We ran r²SCAN on EuIr4In2Ge4 (space group I-42m, No. 121) and found that its band-gap shift per unit pressure is 3.0 meV/GPa, its calculated bandgap volume deformation potential αV is -0.45 eV, its calculated change in the smallest direct energy gap per unit volumetric strain is -0.06 eV, its log-log slope of magnetic moment versus volume is 0.04 and its bulk modulus under hydrostatic loading is 148 GPa.

We ran r²SCAN+U on Sr2CrRuO6 (space group C2/m, No. 12) and found that its band-gap shift per unit pressure is -13.5 meV/GPa, its calculated bandgap volume deformation potential αV is 2.43 eV, its calculated change in the smallest direct energy gap per unit volumetric strain is 1.01 eV, its log-log slope of magnetic moment versus volume is 0.50 and its bulk modulus under hydrostatic loading is 179 GPa.

When strontium dithionate (SrS2O6) (space group R3, No. 146) is calculated with r²SCAN+rVV10, the band-gap shift per unit pressure is -72.8 meV/GPa, the calculated bandgap volume deformation potential αV is 0.64 eV, the calculated change in the smallest direct energy gap per unit volumetric strain is -0.20 eV and the bulk modulus under hydrostatic loading is 8.8 GPa.

We ran r²SCAN on Sr6Ta2O11 (space group P1, No. 1) and found that its band-gap shift per unit pressure is 28.3 meV/GPa, its calculated bandgap volume deformation potential αV is -2.81 eV, its calculated change in the smallest direct energy gap per unit volumetric strain is -2.81 eV and its bulk modulus under hydrostatic loading is 99.4 GPa.